Compound & Space group & Case & Theory & Result & measured \\
\hline
barium tetratitanate & #59 & - & G0W0 from r2SCAN & G0W0 onset of fast impact ionisation for electrons 8.88 eV; one-shot GW band gap adopted for the impact-ionization rate calculation 4.67 eV; hole energy at the onset of rapid impact ionization from G₀W₀ 10.6 eV; G0W0 electron lifetime at 15 eV above the CBM 0.80 fs & band gap 3.7 eV \\
BaIn2As2 & P2/m & (110) surface & r²SCAN & γ$_{surf}$ 0.55 J m⁻² & - \\
RbIn$_{5}$S$_{8}$ & #12 & - & AMSET without the carriers' screening of phonons (r2SCAN's bands fitted to HSE06's, with spin-orbit coupling) & μ$_{n}$ at 600 K from AMSET 34 cm²/Vs; n-type PF_max at 600 K calculated with AMSET 2.6 μW/(cm K²); AMSET-predicted Seebeck coefficient α at 600 K for 10¹⁹ cm⁻³ electron doping -204 uV/K; maximum n-type thermoelectric figure of merit at 600 K for an assumed κ$_{L}$ 0.12; electron drift mobility along the second-best axis at T = 600 K from AMSET 38 cm²/Vs; intrinsic electron–polar-phonon scattering rate at 600 K 222.7 per ps & - \\
UNi$_{2}$Si$_{2}$ & #139 & - & r²SCAN & mass per unit volume 9.15 g/cm³; decomposition energy ΔE$_{d}$ (compound minus competing phases) -87 meV atom⁻¹; cohesive energy (E$_{coh}$) 5.52 eV per atom; DOS at the Fermi level 0.56 per eV per atom & - \\
ZnAl$_{2}$ & #164 & - & r2SCAN+D4 & B$_{0}$ 94 GPa & - \\
Mg3SeS2 & Cc & - & r2SCAN+rVV10 & B$_{0}$ 57 GPa & - \\
LaIrSi3 & I4mm & - & r²SCAN & magnetic moment 0.00 μB per atom & - \\
CaCd$_{4}$Te$_{5}$ & #119 & - & r2SCAN+rVV10 & aa component of the lattice thermal conductivity tensor at 300 K (BTE with r2SCAN force constants) 1.96 W/m·K; r2SCAN lattice thermal conductivity κ$_{L}$ in the b direction at 300 K from the phonon Boltzmann equation 1.96 W/m·K; c-axis lattice thermal conductivity at 300 K from the Boltzmann transport equation with r2SCAN 0.74 W/m·K; mean free path above which phonons carry half of the heat at 300 K (Boltzmann transport, r²SCAN) 14.0 nm; average lattice thermal conductivity κ$_{L}$ at 300 K without isotope scattering (Boltzmann transport equation, r2SCAN) 1.56 W/m·K; 4ph scattering rate Γ$_{4ph}$ normalised by the total rate for heat-carrying modes at 300 K (BTE with r2SCAN force constants) 25.2 % & - \\
CdZnSb2 & P212121 & - & r2SCAN+rVV10 & phonon thermal conductivity κ$_{ph}$ in the direction where it is highest, from the Boltzmann equation with r2SCAN at 300 K 1.21 W/m·K; isotope effect P = κ$_{pure}$/κ$_{nat}$ − 1 on the lattice thermal conductivity at 300 K in vdW-corrected r2SCAN 0.22 % & - \\
sulvanite-type copper niobium sulfide & - & temperature: 300, mass of: Nb, mass: 180.9 & Boltzmann equation in r2SCAN, with Nb's mass set to 180.9 & off-diagonal share of the phonon thermal conductivity at 300 K from r2SCAN Boltzmann transport with one atomic species assigned a different mass 1.95 %; four-phonon scattering fraction for heat-carrying modes at 300 K from the Boltzmann transport equation with r2SCAN and an altered atomic mass for one element 11.3 %; mean free path above which phonons carry half of the heat at 300 K (Boltzmann transport equation, r²SCAN, altered mass for one element) 61.8 nm; r2SCAN phonon thermal conductivity in the a direction at 300 K from Boltzmann transport theory with one element's mass artificially altered 4.92 W/m·K; κ$_{L}$ along b at 300 K (r2SCAN, phonon BTE, modified mass for one element) 4.92 W/m·K; r²SCAN Boltzmann transport lattice thermal conductivity κ$_{lat}$ along c at 300 K with an artificial mass for one element 4.92 W/m·K & - \\
K3Se2S & P-62m & - & r2SCAN, without spin-orbit coupling, over all directions & average electron effective mass 0.40 mₑ & - \\
Gd$_{2}$Co$_{3}$Ga$_{9}$ & #63 & (100) slab & r²SCAN & E$_{vac}$ − E$_{F}$ 3.92 eV & - \\
Ti$_{4}$Al$_{2}$CO & #164 & - & r²SCAN & mean free path above which phonons carry half of the heat at 300 K (Boltzmann transport, r²SCAN) 33.9 nm; 4ph scattering rate Γ$_{4ph}$ normalised by the total rate for heat-carrying modes at 300 K (BTE with r2SCAN force constants) 9.3 % & - \\
cubic perovskite BZO & - & - & r2SCAN's bands fitted to HSE06's (with spin-orbit coupling) & SOC-included HSE06 gap of the input bands 4.66 eV & - \\
Mo$_{3}$Fe$_{3}$C & #227 & - & r²SCAN & mass per unit volume 8.87 g/cm³; decomposition energy ΔE$_{d}$ (compound minus competing phases) 59 meV atom⁻¹; cohesive energy (E$_{coh}$) 5.50 eV per atom; DOS at the Fermi level 0.79 per eV per atom & - \\
HfTi$_{2}$Sb & #131 & - & r²SCAN & average volume per atom 19.2 A^3/atom & - \\